Calculated properties

Crystal; Case; Method; Remark; Result
bare α-Al2O3(0001); "C atom (in C4H10AlO; bonded to H, O and 2 C) of reacted AlMe2(OiPr) (split into C4H10AlO (on Al and O) and CH3 (on Al)), coverage 0.73 per nm²"; HSE06 ΔSCF on r2SCAN+rVV10 geometries; "not checked against measurements; other products may be lower"; C 1s BE shift from gas-phase DMAI (reference atom: C bonded to H, O and 2 C) 0.20 eV
hydroxylated wurtzite ZnO(0001), with 5.6 bridging OH per nm², after replacing 1.8 OH per nm² by Cl; reaction OH(surface) + 1/2 Cl2(g) → Cl(surface) + 1/2 O2(g) + 1/2 H2(g), 1.08 nm² cell; RPBE//r2SCAN+rVV10; "not checked against measurements; a rebuilt layer, which a real surface needn't reach; the polar slab has an unscreened field"; average ΔE of reaction over the coverage range from zero to the present coverage 0.37 eV